First-principles data

MgBeZn$_2$Te$_4$ [P3m1], (11$\bar{2}$0)-oriented surface, 10.6 Å thin film | HSE06 | EA 2.9 eV